Simulation summary

DFT (r2SCAN) run on V5Si (Cmmm), neutral V vacancy, site 2a at 0 0 0, V-rich finished: defect formation enthalpy ΔH_f = 2.0 eV
DFT (r2SCAN) run on (110)-oriented CaAu3Ga surface (Pa-3), a half layer of Ca2Ga2 termination above Au finished: surface energy = 0.9 J m-2
r2SCAN+rVV10 with HSE06 band edges run on Sr2GeSe4 (Ama2), Sb-on-Ge substitution (SbGe), in the growth that favours it most finished: defect formation energy of the +1 charge state for E_F at the valence band edge = -0.45 eV, defect formation energy of the 0 charge state for E_F at the valence band edge = 1.25 eV, defect formation energy of the -1 charge state for E_F at the valence band edge = 3.20 eV
DFT (r2SCAN) run on Ag2ZnSiO4 (Pc), neutral O vacancy, site 2a at 0.62 0.4 0.71, O-rich finished: defect formation enthalpy ΔH_f = 3.7 eV
hybrid DFT (HSE06) run on groatite (NaCaMn2(HPO4)2(PO4)), (110)-oriented surface, O termination above NaMnO, from the bulk band edges finished: ionization potential = 5.8 eV
hybrid DFT (HSE06) run on (10-11)-oriented CaZrO3 surface (R-3c), CaO termination above O, from the bulk band edges finished: ionization potential = 7.0 eV
DD-RSH-CAM run on M-YTaO4 (C2/c), vacant O site (VO), site 8f at 0.24 0.47 0.21 finished: (2-/1-) charge transition level above the VBM = 6.63 eV, (2-/1-) charge transition level below the CBM = 0.35 eV
r2SCAN+rVV10 run on Er2MgSe4 (Fd-3m), self-trapped hole (remark: no self-trapped carrier was found) finished: polaron binding energy = 0.00 eV
r2SCAN with HSE06 band edges run on MgZn2(AsO4)2 (P2_1/c), Mo-on-As substitution (MoAs) finished: zero-phonon energy for hole capture at a centre of charge 0 = 3.97 eV, structural relaxation energy after a defect of charge 0 captures a hole = 1.33 eV, average phonon energy for hole capture in charge state 0 = 80 meV, lower-bound Huang-Rhys factor for capture of a hole by the defect with charge 0 = 16.5, classical barrier ΔE_b for non-radiative hole capture in the 0 charge state = 1.32 eV, vertical emission energy for radiative hole capture by the 0 state = 2.64 eV
r2SCAN+rVV10 with HSE06 band edges run on I-Cu2WS4, N-on-S substitution (NS) finished: number of unpaired electrons in the 0 charge state = 1, number of unpaired electrons in the -1 charge state = 0.00
DFT (r2SCAN) run on Au4In (C2/m), (20-1) surface, ending in half a plane of In over Au finished: shift of the outer In atoms toward the vacuum, relative to the slab midplane = -0.21 Å
hybrid DFT (HSE06) run on (001)-oriented Ag2MgSnSe4 surface (I-4), a half layer of AgMg termination above 2 Se, from the bulk band edges finished: electron affinity (EA) = 5.2 eV
DFT (r2SCAN) run on (001)-oriented BaCa14Mg surface (Amm2), BaCa2Mg termination above 4 Ca and, on the other side, 4 Ca termination above 4 Ca and 4 Ca finished: average surface energy = 0.45 J m-2, azimuthally averaged mean surface stress (tensile > 0) = 0.1 N/m
DFT (r2SCAN) run on CuPt-ordered Ga2AsP finished: E above hull = 10 meV atom⁻¹, cohesive energy per atom = 3.46 eV/atom, ρ = 4.74 g cm⁻³
hybrid DFT (HSE06) run on monoclinic HfO2 (P2_1/c), complex of a Si-on-Hf substitution and an Al-on-Hf substitution (SiHf–AlHf) (remark: the host may rearrange around Al_Hf–Si_Hf(+1); the host may rearrange around Al_Hf–Si_Hf(+2)) finished: (1+/2+) charge transition level above the VBM = 0.30 eV, (1+/2+) charge transition level below the CBM = 5.39 eV
r2SCAN with HSE06 band edges run on Hf3SnO8 (P2), vacant Sn site (VSn) finished: (4-/3-) charge transition level above the VBM = 2.04 eV, (4-/3-) charge transition level below the CBM = 3.47 eV
DFT (r2SCAN) run on (001)-oriented orthorhombic Mo2NiB2 surface, a half layer of Mo termination above Mo and, on the other side, a half layer of Mo termination above NiB2 finished: average surface energy = 3.83 J m-2, azimuthally averaged mean surface stress (tensile > 0) = 2.4 N/m
DFT (r2SCAN) run on (111)-oriented L12 TaRh3 surface, TaRh3 termination above TaRh3 finished: work function Φ = 4.9 eV
DFT (r2SCAN) run on (100)-oriented SrGa2O4 surface (P2_1/c), O termination above O and Ga finished: filled surface-state level above E_v = 1.19 eV, isotropic part of the surface stress tensor (positive for tension) = 0.8 N/m
DFT (r2SCAN) run on zinc-blende InP (F-43m), complex of a vacant In site and a N-on-P substitution (VIn–NP) (remark: N_P–v_In can rearrange into a lower defect) finished: lowest energy found relative to the nearest-neighbour configuration for defects 4.9 Å apart in charge state -3 = 0.21 eV
DFT (r2SCAN) run on SrPdSn3 (I4mm), dilute Mg solute (remark: it replaces Sn) finished: dissolution energy at saturation = 0.36 eV, relaxation volume ΔV_rel = -4.3 Å³ per solute atom
r2SCAN with HSE06 band edges run on Tb3Cu3Sb4 (I-43d), Cu vacancy, in the growth that favours it most finished: defect formation energy of the 0 charge state for E_F at the valence band edge = 0.63 eV, defect formation energy of the -1 charge state for E_F at the valence band edge = 0.64 eV
r2SCAN+rVV10 run on Cd2Zn2Te3Se (C2), (11-1) surface, ending in Se over CdZn, from the bulk band edges finished: electron affinity (EA) = 4.2 eV
DFT (r2SCAN) run on (10-11)-oriented Li2IrSi3 surface (P6_3/mmc), Li termination above Si (out of LiSi) and Ir and, on the other side, Li (out of LiSi) termination above 2 Si, Ir, 2 Si, Li, LiSi and Ir finished: average surface energy = 1.35 J m-2, azimuthally averaged mean surface stress (tensile > 0) = 0.8 N/m